Computed values

When Ba4Sr3MgGe4 [Pm] (under biaxial strain of +2.25% in the (001) plane, other dimensions fixed) is calculated with HSE06, the ⟨dNN⟩ is 3.259 Å, the minimum first-shell coordination distance d_min of Ge is 2.934 Å and the longest Ge–neighbour distance in the first coordination sphere is 3.897 Å.

When Ru2Si [P63/mmc] is calculated with SevenNet-0 (machine-learned potential), the atomic volume is 13.4 Å³/atom.

We ran PBEsol on Rh5Cu [P-3m1] and found that its mean density of states in a window of roughly ±0.2 eV centred on EF is 1.178 states/eV per atom.

We ran r²SCAN on Rb2NiF5 [P4/mmm] (spins alternating (100) planes) and found that its total magnetic moment per atom is 0.00 Bohr magnetons per atom.